RuB2 in Pmmn, dilute Al solute by DFT (r2SCAN) -> solution energy of Al on the Ru site 0.62 eV, solution energy of Al on the Ru site at saturation 1.31 eV, Al_Ru defect relaxation volume ΔV_rel -0.7 Å³, binding energy E_bind of the Al–vacancy pair (Al on the Ru sublattice) 0.20 eV